Computed values

- interstitial-type O defect near the boundary of non-crystalline HfO2 on non-crystalline In3GaZn2O8, 2.8 Å into the amorphous HfO2 from interface 1, bonded to 3 Hf + 1 O at charge +2, bonded to 3 Hf at charge -2: TASK (remark: one site in one model; one charge is only metastable; the defect moves or rebonds away from this site; a charge may be bound only by the small cell; the same calculation in HSE06 missed its lab check) defect level (+2/+1) above EV of a-In3GaZn2O8 -1.41 eV, defect level (+1/0) above EV of a-In3GaZn2O8 -1.26 eV
- interstitial H near the interface of amorphous Al2O3 on amorphous In3GaZn2O8, 5.8 Å into the amorphous Al2O3 from interface 1, bonded to 1 O at charge +1, bonded to 2 Al at charge -1: TASK (remark: one site in one model; a metastable level in HSE06; its depth differs with its charge; the same calculation in HSE06 missed its lab check) defect level (0/-1) above EV of a-In3GaZn2O8 1.04 eV